{"compound": "ZrO2:(La,Ta) in the polar Pca2₁ phase, on 6.25% and 6.25% of cation sites respectively", "system": "(001) layer biaxially strained by -2%, one Zr28La2Ta2O64 quasirandom cell, no configurational averaging", "method": "r2SCAN+rVV10", "volume per cation [Å^3]": 33.59, "⟨δ_polar⟩ of the anions from fluorite sites [Å]": 0.295, "mean in-plane stress (tensile positive) [GPa]": -9.1}
{"compound": "polar orthorhombic (Pca21) Hf0.5Zr0.5O2 with Ga on 6.25% of the cation sites and F on 3.12% of the anion sites", "system": "stress-free, one quasi-random Hf15Zr15Ga2O62F2 cell, uniform polarization reversal with oxygen crossing the cation planes, through Pbcm", "method": "r2SCAN+rVV10", "volume per cation at the transition state [Å^3]": 32.56, "theoretical E_gap (at the transition state) [eV]": 4.6}
{"compound": "B4 Al0.75Sc0.25N with 4.17% cation deficiency and 4.17% nitrogen deficiency in the form of charge-compensating vacancies", "system": "zero stress, one Al34Sc12N46 SQS supercell, best unconstrained minimum-energy path found for switching 48 f.u.", "method": "r2SCAN+rVV10", "volume per cation at the transition state [Å^3]": 22.71, "saddle-point c/a ratio": 1.516, "theoretical E_gap (at the transition state) [eV]": 2.0}
{"compound": "Pbcn-phase HfO2 with Al substituting 6.25% of the cations, compensated by O vacancies at 1.56% of O sites", "system": "-2% biaxial strain relative to the polar phase's (001) plane, lowest-energy orientation for this phase, one Hf30Al2O63 SQS cell", "method": "r2SCAN+rVV10", "volume per cation [Å^3]": 35.49, "mean in-plane stress (tensile positive) [GPa]": -1.9}
{"compound": "polar o-Hf0.5Zr0.5O2 co-doped with cation-site Nb (12.5%) and anion-site N (6.25%)", "system": "zero external stress, single Hf14Zr14Nb4O60N4 SQS cell, concerted ferroelectric switching by O migration across the cation layers via Pbcm", "method": "r2SCAN+rVV10", "volume per cation at the transition state [Å^3]": 32.65, "theoretical E_gap (at the transition state) [eV]": 3.1}
{"compound": "polar orthorhombic (Pca21) Hf0.5Zr0.5O2 with V on 12.5% of the cation sites and N on 6.25% of the anion sites", "system": "stress-free, one quasi-random Hf14Zr14V4O60N4 cell, uniform polarization reversal with oxygen crossing the cation planes, through Pbcm", "method": "r2SCAN+rVV10", "volume per cation at the transition state [Å^3]": 32.20, "theoretical E_gap (at the transition state) [eV]": 1.2}
{"compound": "GaN in the flat-layer P6_3/mmc-type hexagonal structure (planarity imposed), 16.7% of cation sites occupied by B", "system": "on a wurtzite-phase (0001) template at +1% epitaxial strain, single quasirandom Ga40B8N48 supercell", "method": "r2SCAN+rVV10", "volume per cation [Å^3]": 21.77, "lattice constant ratio (c/a)": 1.686, "mean in-plane stress (tensile positive) [GPa]": -3.1}
{"compound": "Gd-doped monoclinic HfO2 (P21/c) with Gd on 6.25% of cation sites and charge-compensating vacancies on 1.56% of O sites", "system": "+3% biaxial strain relative to the polar phase's (001) plane, lowest-energy orientation for this phase, one Hf30Gd2O63 SQS cell", "method": "r2SCAN+rVV10", "volume per cation [Å^3]": 35.36, "mean in-plane stress (tensile positive) [GPa]": 3.8}
{"compound": "zinc blende ZnO with uncompensated vacancies on 2.08% of the O sites", "system": "stress-free, Zn48O47 cell", "method": "r2SCAN+rVV10", "volume per cation [Å^3]": 23.15}
{"compound": "Ga-doped wurtzite Al0.67Sc0.33N with Ga on 16.7% of cation sites", "system": "(0001) layer biaxially strained by 0%, one Al24Sc16Ga8N48 quasirandom cell, no configurational averaging", "method": "r2SCAN+rVV10", "volume per cation [Å^3]": 23.37, "lattice constant ratio (c/a)": 1.544, "⟨u⟩": 0.3924, "mean in-plane stress (tensile positive) [GPa]": 0.0}
{"compound": "ZrO2:La (Pca2₁, 6.25% cation-site substitution, 1.56% of O sites vacant for charge balance)", "system": "(111) layer biaxially strained by -2%, one Zr30La2O63 quasirandom cell, no configurational averaging", "method": "r2SCAN+rVV10", "volume per cation [Å^3]": 33.97, "⟨δ_polar⟩ of the anions from fluorite sites [Å]": 0.273, "mean in-plane stress (tensile positive) [GPa]": -6.9}
{"compound": "ZrO2:Mg (Pca2₁, 3.12% cation-site substitution, 1.56% of O sites vacant for charge balance)", "system": "(001) thin film, 0% epitaxial strain, one Zr31MgO63 SQS supercell, lowest unconstrained path found for ferroelectric switching of 32 f.u.", "method": "r2SCAN+rVV10", "volume per cation at the transition state [Å^3]": 33.89, "theoretical E_gap (at the transition state) [eV]": 4.2}
{"compound": "antipolar orthorhombic (Pbca) ZrO2 with Sc on 6.25% of the cation sites and compensating vacancies on 1.56% of the O sites", "system": "clamped to the polar phase's (111) plane at 0% biaxial strain, in its own lowest orientation, one quasi-random Zr30Sc2O63 cell", "method": "r2SCAN+rVV10", "volume per cation [Å^3]": 33.74, "mean in-plane stress (tensile positive) [GPa]": 0.7}
{"compound": "Sc-doped wurtzite AlN with Sc on 33.3% of cation sites", "system": "(0001) epitaxial film, biaxial strain of -1%, alloy modelled by one Al32Sc16N48 SQS, spatially uniform P reversal passing through hexagonal BN-like layers", "method": "r2SCAN+rVV10", "volume per cation at the transition state [Å^3]": 20.45, "saddle-point c/a ratio": 1.403, "theoretical E_gap (at the transition state) [eV]": 1.7}
{"compound": "tetragonal (P42/nmc) ZrO2", "system": "clamped to the polar phase's (001) plane at 0% biaxial strain, in its own lowest orientation", "method": "r2SCAN+rVV10", "volume per cation [Å^3]": 33.87, "mean in-plane stress (tensile positive) [GPa]": 1.2}
{"compound": "antipolar orthorhombic (Pbca) Hf0.5Zr0.5O2", "system": "clamped to the polar phase's (111) plane at -1% biaxial strain, in its own lowest orientation, one quasi-random Hf16Zr16O64 cell", "method": "r2SCAN+rVV10", "volume per cation [Å^3]": 32.96, "mean in-plane stress (tensile positive) [GPa]": -3.3}
{"compound": "wurtzite AlN with Sc on 50% of the cation sites, with the dopants filling adjacent basal planes in turn", "system": "stress-free, Al24Sc24N48 cell", "method": "r2SCAN+rVV10", "volume per cation [Å^3]": 24.56, "lattice constant ratio (c/a)": 1.577, "⟨u⟩": 0.3861}
{"compound": "GaN in the NaCl (B1) structure containing 25% indium on the metal sites", "system": "fully relaxed, single Ga36In12N48 SQS", "method": "r2SCAN+rVV10", "volume per cation [Å^3]": 20.85}
{"compound": "B-doped wurtzite Al0.75Sc0.25N with B on 12.5% of cation sites", "system": "fully relaxed, single Al30Sc12B6N48 SQS", "method": "r2SCAN+rVV10", "volume per cation [Å^3]": 21.51, "lattice constant ratio (c/a)": 1.518, "⟨u⟩": 0.3897}
{"compound": "Zn and Ta co-doped wurtzite GaN (16.7% and 8.33% of cation sites, respectively)", "system": "fully relaxed, single Ga36Zn8Ta4N48 SQS", "method": "r2SCAN+rVV10", "volume per cation [Å^3]": 23.28, "lattice constant ratio (c/a)": 1.619, "⟨u⟩": 0.3772}
{"compound": "polar orthorhombic (Pca21) HfO2 with Sr on 3.12% of the cation sites and compensating vacancies on 1.56% of the O sites", "system": "(001) film at +3% biaxial strain, one quasi-random Hf31SrO63 cell, uniform polarization reversal with the polar and spacer layers swapping roles", "method": "r2SCAN+rVV10", "volume per cation at the transition state [Å^3]": 34.97, "theoretical E_gap (at the transition state) [eV]": 4.1}
{"compound": "polar orthorhombic (Pca21) HfO2 with Si on 6.25% of the cation sites", "system": "(111) film at 0% biaxial strain, one quasi-random Hf30Si2O64 cell, uniform polarization reversal through the tetragonal structure", "method": "r2SCAN+rVV10", "remark": "the tetragonal structure is distorted", "volume per cation at the transition state [Å^3]": 33.28, "theoretical E_gap (at the transition state) [eV]": 4.8}
{"compound": "polar o-Hf0.5Zr0.5O2 co-doped with cation-site Gd (6.25%) and anion-site F (3.12%)", "system": "zero external stress, single Hf15Zr15Gd2O62F2 SQS cell, concerted ferroelectric switching by O migration across the cation layers via Pbcm", "method": "r2SCAN+rVV10", "remark": "4f levels left out", "volume per cation at the transition state [Å^3]": 33.25, "theoretical E_gap (at the transition state) [eV]": 4.7}
{"compound": "antipolar orthorhombic (Pbca) HfO2 with Yb on 18.8% of the cation sites and compensating vacancies on 4.69% of the O sites", "system": "stress-free, one quasi-random Hf26Yb6O61 cell", "method": "r2SCAN+rVV10", "remark": "the antipolar phase is strongly distorted", "volume per cation [Å^3]": 33.60}
{"compound": "Ba-doped antipolar orthorhombic Pbca HfO2 with 3.12% Ba on the cation sites and 1.56% charge-compensating O vacancies on the O sites", "system": "+2% biaxial strain relative to the polar phase's (001) plane, lowest-energy orientation for this phase, one Hf31BaO63 SQS cell", "method": "r2SCAN+rVV10", "volume per cation [Å^3]": 33.83, "mean in-plane stress (tensile positive) [GPa]": 6.0}
{"compound": "Be-doped wurtzite ZnO with Be on 33.3% of cation sites", "system": "stress-free, one Zn32Be16O48 SQS, homogeneous ferroelectric reversal along the path through the layered-hexagonal nonpolar reference", "method": "r2SCAN+rVV10", "volume per cation at the transition state [Å^3]": 20.10, "saddle-point c/a ratio": 1.487, "theoretical E_gap (at the transition state) [eV]": 2.4}
{"compound": "rock salt GaN with Yb on 4.17% of the cation sites", "system": "stress-free, one quasi-random Ga46Yb2N48 cell", "method": "r2SCAN+rVV10", "volume per cation [Å^3]": 19.06}
{"compound": "ZB GaN:Be,O (2.08% of cations replaced by Be, 2.08% of anions by O)", "system": "fully relaxed, single Ga47BeN47O SQS", "method": "r2SCAN+rVV10", "volume per cation [Å^3]": 22.48}
{"compound": "non-polar orthorhombic (Pbcn) HfO2 with Dy on 6.25% of the cation sites and compensating vacancies on 1.56% of the O sites", "system": "stress-free, one quasi-random Hf30Dy2O63 cell", "method": "r2SCAN+rVV10", "volume per cation [Å^3]": 36.37}
{"compound": "polar orthorhombic (Pca21) ZrO2 with Ti on 6.25% of the cation sites", "system": "ε = -3% (biaxial), (001) film, Zr30Ti2O64 SQS supercell, uniform P reversal, oxygen moving across the cation planes via a Pbcm structure", "method": "r2SCAN+rVV10", "volume per cation at the transition state [Å^3]": 32.18, "theoretical E_gap (at the transition state) [eV]": 3.5}
{"compound": "polar orthorhombic (Pca21) Hf0.5Zr0.5O2 with La on 12.5% of the cation sites and Nb on 12.5% of the cation sites", "system": "stress-free, one quasi-random Hf12Zr12La4Nb4O64 cell", "method": "r2SCAN+rVV10", "volume per cation [Å^3]": 34.80, "⟨δ_polar⟩ of the anions from fluorite sites [Å]": 0.272}
{"compound": "HfO2:Co (Pca2₁, 9.38% cation-site substitution, 4.69% of O sites vacant for charge balance)", "system": "zero stress, one Hf29Co3O61 SQS supercell, best unconstrained minimum-energy path found for switching 32 f.u.", "method": "r2SCAN+rVV10", "volume per cation at the transition state [Å^3]": 32.87, "theoretical E_gap (at the transition state) [eV]": 1.1}